Q: What does rev-vdW-DF2 give for boron nitride (P-6m2) (+3% [11-20] uniaxial strain)?
A: The strain energy is 19.71 meV/atom and the uniaxial stress σ (positive in tension) is 23.58 GPa.

Task: estimate the Tersoff (force field) result for ordered Si0.1Ge0.9 (Imm2).
Answer: volume 22 Å³ per atom

Task: estimate the DFT-PBEsol result for ordered Sn0.25Ge0.25Si0.5O2 (Immm).
Answer: hole effective mass mh* harmonically averaged over directions 1.310 m_e

Task: estimate the DFT-HSE06 result for Mg3PAs (Cmme) (+2.4% [001] uniaxial strain).
Answer: theoretical direct band gap 1.215 eV

Q: What does DFT-r2SCAN give for hcp Y (P63/mmc) (+0.75% uniaxial strain along [11-20])?
A: The frequency of the lowest Γ-point optical mode (negative values denote imaginary frequencies) is 86.54 cm⁻¹.

Task: estimate the DFT-PBE result for CrTiNbN3 (P3m1) (under biaxial strain of -3% in the (0001) plane).
Answer: out-of-plane strain ε⊥ for the (0001) orientation 2.879 %

Q: What does DFT-PBE give for CsPbBrCl2 perovskite (P4/mmm) (+1.5% [001] uniaxial strain)?
A: The volume is 40 Å³ per atom.

Q: What does DFT-PBEsol give for SrNiOTe (Cmcm) (remark: doubtful)?
A: The DOS near EF (about ±0.2 eV) is 0.430 states/eV per atom.